Compound; Case; Functional; Remark; Result
oxidative attack of aqueous H2SO5 on the Si–C bond of the Si(OH)3-CH3 cluster used to model a low-κ organosilicate; 3 further explicit waters, etchant at 1 mol/L, its parts already together, multistep oxidation; r2SCAN-D4/SMD//B3LYP-D4; "this method missed its lab check; the change with temperature is unreliable"; "log10 of the Eyring rate constant per bond (s⁻¹) at 80 °C and 1 M preassociated etchant -3.9; log10 of the Eyring rate constant per bond (s⁻¹) at 130 °C and 1 M preassociated etchant -3.2"
aqueous In-P scission with HCl as the etching species (In(OH)2(H2O)-PH2 cluster for InP); 3 further explicit waters, etchant at 1 mol/L, its parts already together, a path on which the metal first binds the new group; ωB97M-V/C-PCM//B3LYP-D4; "this method missed its lab check; the change with temperature is unreliable; the metal has fewer neighbors than in many solids, so may react far more easily than its film; the metal may hold too few waters; ωB97M-V's barriers on metals are below measured ones"; log10 of the Eyring rate constant per bond (s⁻¹) at 80 °C and 1 M preassociated etchant -1.7
the aqueous cleavage of the B-O bond of B(OH)2-OSi(OH)3 (a cluster model of borosilicate glass) by HF with acetic acid; 3 further explicit waters, etchant at 1 mol/L, its parts already together, associative path; LC-ωPBE-D3(BJ)/SMD//B3LYP-D4; "this method missed its lab check; the change with temperature is unreliable"; log10 of the Eyring rate constant per bond (s⁻¹) at 80 °C and 1 M preassociated etchant 4.7
aqueous Si-O scission with H3PO4 as the etching species (Si(OSiH3)3-OSiH3 cluster for SiO2); 3 further explicit waters, etchant at 1 mol/L, associative path; LC-ωPBE-D3(BJ)/SMD//B3LYP-D4; "this method missed its lab check; the change with temperature is unreliable"; "lg(k/s⁻¹) per bond from Eyring theory at 80 °C and c(etchant) = 1 mol/L -0.2; lg(k/s⁻¹) per bond from Eyring theory at 160 °C and c(etchant) = 1 mol/L 0.0"
the aqueous cleavage of the Ge-O bond of Ge(OH)2F-OSiH3 (a cluster model of SiGe's oxide) by HF with H3O⁺; 3 further explicit waters, etchant at 1 mol/L, its parts already together, associative path; PBE0-D3(BJ)/SMD//B3LYP-D4; "this method missed its lab check; the change with temperature is unreliable"; log10 of the Eyring rate constant per bond (s⁻¹) at 80 °C and 1 M preassociated etchant 4.6
aqueous cleavage of the B-O bond of [B(OH)2F-OSiH3]⁻ (a cluster model of borosilicate glass) by acid hydrolysis with H3O⁺; 3 further explicit waters, etchant at 1 mol/L, dissociative path; LC-ωPBE-D3(BJ)/SMD//B3LYP-D4; "this method missed its lab check; the change with temperature is unreliable"; "lg(k/s⁻¹) per bond from Eyring theory at 80 °C and c(etchant) = 1 mol/L 6.5; lg(k/s⁻¹) per bond from Eyring theory at 160 °C and c(etchant) = 1 mol/L 6.0"
Sn–O bond-breaking reaction of HF with the Sn(OH)3-OSn(OH)2CH3 cluster (Sn-oxo photoresist model) in water; 3 further explicit waters, etchant at 1 mol/L, a path on which the metal first binds the new group; r2SCAN-D4/SMD//B3LYP-D4; "this method missed its lab check; the change with temperature is unreliable; rough, as its top isn't a saddle; the metal has fewer neighbors than in many solids, so may react far more easily than its film; the metal may hold too few waters; ωB97M-V's barriers on metals are below measured ones; forms with a further bridge, which can be much lower, were left out"; lg(k/s⁻¹) per bond from Eyring theory at 80 °C and c(etchant) = 1 mol/L 7.2
the aqueous cleavage of the Ge-O bond of GeCl2(OH)-OGeH3 (a cluster model of GeO2) by acid hydrolysis with H3O⁺; 3 further explicit waters, etchant at 1 mol/L, associative path; ωB97M-V/C-PCM//B3LYP-D4; "this method missed its lab check; the change with temperature is unreliable"; "lg(k/s⁻¹) per bond from Eyring theory at 80 °C and c(etchant) = 1 mol/L 1.6; lg(k/s⁻¹) per bond from Eyring theory at 160 °C and c(etchant) = 1 mol/L 1.7"